crystal & symmetry & theory & energy relative to the composition-weighted average of Li₃Sb and Li₃Bi in their Fm3̄m forms [meV atom⁻¹] \\
\hline
Li6BiSb & P4/mmm & PET-OMAD-S (machine-learned potential) & 1.714 \\